Within PET-OMat-S (machine-learned potential), S substituting for Te in MgCdTe2 [P-4m2] (1 in 16) is found to have a ΔE$_{sub}$ of -0.5 eV.
The point defect Te$_\text{As}$ in a sheet of WAsBr (in-plane ε$_{xx}$ = ε$_{yy}$ = +2%, 1/12 substitution) was studied in LAK (remark: doubtful: it includes the strain energy of another functional's geometry), where its ΔE$_{sub}$ equals 0.2 eV.
P substituting for N (site 3 of 3) in Zr6CN5 [P2/m] (1 in 10) was studied in MACE-MPA-0 (machine-learned potential), where its ΔE$_{sub}$ equals 2.3 eV.
Within rev-vdW-DF2, the point defect P$_\text{Te}$ in MoSeTe [P6$_{3}$mc] (1 out of 8) is found to have a ΔE$_{sub}$ of 0.4 eV.